First-principles data

| compound | symmetry | system | method | work function Φ [eV] |
|---|---|---|---|---|
| Mg5Hf9N14 | C2/m | (10-1) surface | r2SCAN meta-GGA | 2.0 |